xifengite (Fe5Si3), (0001) plane strained biaxially by -2.4% by DFT-r2SCAN → density of states within about 0.4 eV of the Fermi level 0.634 states/eV per atom, spin polarisation near the Fermi level -51.60 %, largest spin moment on one atom 2.106 μB; vs lab value: unstrained Fe5Si3 (D8_8 (Mn5Si3 type), P63/mcm): ordered moment 1.55 μB (for Fe, 0 K, 6g site)
tetragonal S3W (space group P4/nmm) by DFT-PBEsol → formation energy -0.08 eV per atom
cubic Fe3NiO (space group Pm-3m) by DFT-r2SCAN → magnetic moment 1.62 μB per atom
hexagonal HfN2W (space group P-6m2), ordered P-6m2 structure with 25% unlike-atom pairs by DFT-PBE → density of states within about 0.4 eV of the Fermi level 0.178 states/eV per atom
hexagonal ordered Ge1.5Si1.5N4 (space group P-6), -3% axial strain in the [11-20] direction by PET-MAD-S 1.6+D3(BJ) (machine-learned potential) → energy relative to the unstrained cell 8.626 meV/atom, uniaxial stress, positive in tension -7.950 GPa
orthorhombic MgNaO4V (space group Cmcm) by PET-OMat-S (machine-learned potential) → bulk modulus 82 GPa
hexagonal ordered InSe0.5S0.5 (space group P-6m2) by PET-OMat-S+D3(BJ) (machine-learned potential) → shear modulus (Hill average) 14.79 GPa, Young's modulus (Hill average) 37.82 GPa, elastic constant C11 73.36 GPa, elastic constant C12 23.41 GPa, elastic constant C13 12.39 GPa, elastic constant C33 34.33 GPa
hexagonal ordered Co2Ge0.5Si0.5 (space group P-6m2) by DFT-PBEsol → density of states within about 0.2 eV of the Fermi level 0.978 states/eV per atom
trigonal ordered Ge0.5Si0.5P (space group P3m1), at p = 0.5 GPa by GW (G₀W₀@PBE) → calculated band gap 1.43 eV
Hf2TiSe6, sheet by DFT (LDA) → calculated band gap 0.00 eV
orthorhombic ordered Mg0.25Cd0.75S (space group Amm2) by DFT-PBE → volume 25.1 Å³ per atom
Li2NbTaSe6 (space group R-3), on the lattice of Li2NbBiSe6 by DFT-PBEsol → mean distance to the nearest neighbour 2.607 Å, mean distance from the Ta site to its 8 nearest neighbours 2.788 Å